{"compound": "LiTl2TiCl6", "space_group": "R-3", "method": "MS-B86bl", "remark": "doubtful: the run may have ended in a false, metastable or unconverged electronic or spin state", "D(E) averaged from about 0.4 eV below to about 0.4 eV above EF [states/eV per atom]": 0.403}